{"compound": "triclinic C14H11ClN2OS", "space_group": "#2", "method": "HSE06", "calculated minimum direct band gap [eV]": 3.23, "calculated E_gap with SO coupling [eV]": 3.22}
{"compound": "CaYAuTe3", "space_group": "Pnma", "method": "HSE06", "calculated minimum direct band gap [eV]": 1.31, "calculated E_gap with SO coupling [eV]": 1.10, "calculated SOC-corrected minimum direct gap [eV]": 1.16}